DFT results

Q: What does r²SCAN give for PdPtB (space group P2/m, #10)?
A: The imaginary part of the interband dielectric function at 0.5 eV is 20, the imaginary part of the interband dielectric function at 0.75 eV is 15, the imaginary part of the interband dielectric function at 1 eV is 12, the imaginary part of the interband dielectric function at 1.25 eV is 8.2, the imaginary part of the interband dielectric function at 1.5 eV is 10 and the imaginary part of the interband dielectric function at 2 eV is 17.

Q: What does r²SCAN+rVV10 give for TlSe-type InGaSe2 (space group I4/mcm)?
A: The imaginary part of the interband dielectric function at 0.5 eV is 0.02, the imaginary part of the interband dielectric function at 0.75 eV is 0.04, the imaginary part of the interband dielectric function at 1 eV is 0.06, the imaginary part of the interband dielectric function at 1.25 eV is 0.10, the imaginary part of the interband dielectric function at 1.5 eV is 0.92 and the imaginary part of the interband dielectric function at 2 eV is 6.1.